Within r2SCAN meta-GGA, ordered Hf$_{0.875}$Zr$_{0.125}$O$_2$ (P$\bar{1}$) is found to have an electron mass (at 42° from the normal to the ac plane) of 1.1 m_e, an electron mass (at 38° from the normal to the bc plane) of 1.5 m_e and an electron mass (at 30° from the normal to the ab plane) of 6.2 m_e.
Within r2SCAN meta-GGA, Li$_2$WSiN$_4$ (I$\bar{4}$) is found to have an electron mass (in the ab plane) of 1.1 m_e and an electron mass (along c) of 0.73 m_e.
C$_{26}$H$_{28}$N$_6$ (P$\bar{1}$) was studied in r2SCAN+rVV10, where its electron mass (at 11° from b) equals 2.3 m_e, its electron mass (at 12° from the normal to the bc plane) equals 5.9 m_e and its electron mass (normal to the ab plane) equals 37 m_e.
Bi2MgO4 (C2/m) was studied in r2SCAN meta-GGA, where its electron mass (at 6° from the normal to the bc plane) equals 0.33 m_e, its electron mass (along b) equals 0.40 m_e and its electron mass (at 6° from c) equals 1.3 m_e.
Within r2SCAN+U, Na$_3$Mn$_2$PuO$_6$ (C2/m) is found to have an electron mass (along b) of 23 m_e and an electron mass (along a) of 48 m_e.
Within r2SCAN+rVV10, C$_{13}$H$_8$Br$_3$NO (P$\bar{1}$) is found to have an electron mass (at 7° from a) of 4.0 m_e, an electron mass (at 10° from the normal to the ac plane) of 14 m_e and an electron mass (at 5° from the normal to the ab plane) of 40 m_e.
Within r2SCAN+rVV10, C$_{12}$H$_{10}$N$_2$NiO$_4$ (C2/c) is found to have an electron mass (at 27° from [10−1]) of 2.1 m_e, an electron mass (along b) of 2.2 m_e and an electron mass (along [101]) of 2.3 m_e.
aluminum orthoniobate (I4$_1$md) was studied in r2SCAN meta-GGA, where its electron mass (in the ab plane) equals 4.0 m_e and its electron mass (along c) equals 0.95 m_e.
Within r2SCAN meta-GGA, CsBa$_2$Cr$_2$H$_{11}$ (I4/mmm) is found to have an electron mass (in the ab plane) of 2.8 m_e and an electron mass (along c) of 1.5 m_e.
NaAgMoO$_4$ (Pnma) was studied in r2SCAN meta-GGA, where its electron mass (along b) equals 0.69 m_e, its electron mass (along a) equals 0.84 m_e and its electron mass (along c) equals 1.3 m_e.
Within r2SCAN meta-GGA, Ba$_3$H$_5$Cl (Cmcm) is found to have an electron mass (along b) of 1.3 m_e, an electron mass (along a) of 1.4 m_e and an electron mass (along c) of 1.4 m_e.
Mo$_2$NCl$_8$ (P2/c) was studied in r2SCAN+U+rVV10, where its electron mass (at 3° from c) equals 19 m_e and its electron mass (along b) equals 29 m_e.
BaSr$_2$As$_4$ (Fdd2) was studied in r2SCAN+rVV10, where its electron mass (along a) equals 0.24 m_e, its electron mass (along c) equals 1.3 m_e and its electron mass (along b) equals 1.4 m_e.
Within r2SCAN+rVV10, stannic selenide (R$\bar{3}$m) is found to have an electron mass (in the ab plane) of 0.30 m_e and an electron mass (along c) of 0.45 m_e. In experiments on SnSe2 (trigonal, P-3m1), the electron mass is 0.4 m_e.
BaNb2O3(AsO4)2 (R-3m) was studied in r2SCAN meta-GGA, where its electron mass (in the ab plane) equals 0.59 m_e.
NiAu$_2$F$_8$ (P2$_1$/c) was studied in r2SCAN+U, where its electron mass (at 31° from the normal to the bc plane) equals 1.1 m_e and its electron mass (at 31° from c) equals 2.2 m_e.
CuInZrSeS2 (Cmcm) was studied in r2SCAN meta-GGA, where its electron mass (along a) equals 0.33 m_e, its electron mass (along c) equals 2.0 m_e and its electron mass (along b) equals 9.3 m_e.
Within r2SCAN+rVV10, Rb$_3$Ac$_2$BiS$_6$ (C2/m) is found to have an electron mass (normal to the ab plane) of 0.60 m_e, an electron mass (along a) of 0.85 m_e and an electron mass (along b) of 0.86 m_e.
K$_2$MnCl$_4$F$_2$ (C2/m) was studied in r2SCAN+U, where its electron mass (along b) equals 5.7 m_e and its electron mass (along c) equals 5.7 m_e.
Within r2SCAN+rVV10, C24H46Cl2P2Pt (P-1) is found to have an electron mass (at 7° from the normal to the ac plane) of 11 m_e and an electron mass (at 7° from a) of 26 m_e.
Within r2SCAN meta-GGA, Ce$_2$AcNpO$_8$ (Pmmm) is found to have an electron mass (along b) of 5.8 m_e, an electron mass (along c) of 6.2 m_e and an electron mass (along a) of 10 m_e.
CaAgSeBr (R$\bar{3}$m) was studied in r2SCAN+rVV10, where its electron mass (in the ab plane) equals 0.36 m_e and its electron mass (along c) equals 0.50 m_e.
Na$_5$CuAs$_2$ (P6$_3$/mmc) was studied in r2SCAN meta-GGA, where its electron mass (in the ab plane) equals 0.24 m_e and its electron mass (along c) equals 0.17 m_e.
CaY$_2$ZrO$_6$ (R3) was studied in r2SCAN meta-GGA, where its electron mass (in the ab plane) equals 2.1 m_e and its electron mass (along c) equals 2.2 m_e.